Computed values

KHgZnF6 (#163)
functional: r²SCAN
spin polarisation of current: -100 %

EuCd(OH)2Cl2 (P3m1)
functional: r²SCAN
spin polarisation of current: -67 %